PBEsol on HSE06 geometries run on ZrSiO4 (space group I41/amd), vacancy of Si, charge -1, spin 1/2, about C1 symmetry, nucleus: Zr with 8 O at 1.95 to 2.37 Å, 4.3 Å from the atom with the most spin (remark: the state is in doubt; the isotropic part is numerically unsure by about 3 MHz; the isotropic part lacks core polarization) finished: isotropic component of the ⁹¹Zr hyperfine tensor = -5.03 MHz
r2SCAN+rVV10 run on a-Al2O3 with an OH site density of 7.2 sites/nm², reaction [C2H5S]* + Mo(CO)6 → [C2H5S]Mo(CO)5* + CO at a full inhibitor layer of ethanethiol (bound by EtSH + OH* → C2H5S* + H2O; 4.5 per nm²), 1.11 nm² of surface per supercell (remark: one patch of a glass that a learned potential made; the slab has a lower form) finished: Bader charge of the reacting S atom at the transition state = -0.78 e, Bader charge of the reacting Mo atom at the transition state = 1.43 e, Bader charge of the reacting C atom at the transition state = 1.12 e
ωB97M-V/SMD//B3LYP-D4 with no outer waters run on [La(C2H3O2)(H2O)8]²⁺ in aqueous solution, tricapped trigonal prismatic, singlet, ligand bound by 1 carboxyl O; ligand, in any protonation state: acetate finished: HOMO eigenvalue = -10.311 eV, lowest unoccupied molecular orbital (LUMO) energy (state may be diffuse) = 0.279 eV, Gibbs energy of solvation in a continuum solvent = -938.6 kJ/mol, dipole moment (origin at the center of mass) = 15.79 D
r2SCAN+rVV10 run on Ir(111) with one fcc-bound O atom per four top-layer Ir atoms (2×2 periodicity), F atom (bonded to W, and to Ir of the surface; one of 2 alike) of intact adsorbed WF6, adsorption density 0.98 nm⁻² (remark: partly dissociated, with a bond stretched by over 18%; a bond of the surface opens) finished: bonded F–W distance = 2.18 Å, bond length between adsorbate F and surface Ir = 2.05 Å, perpendicular height above the outermost heavy atom of the adsorbate-free substrate = 0.8 Å